Calculated properties

We ran r2SCAN meta-GGA on boundary diffusion of the substitutional-Cu/Ru-site-vacancy pair along the Σ3 (111) symmetric tilt boundary with [11̄0] tilt axis in CsCl-type RuAl (remark: not checked against measurements) and found that its segregation energy from the same defect in bulk RuAl (negative if bound) is -0.85 eV.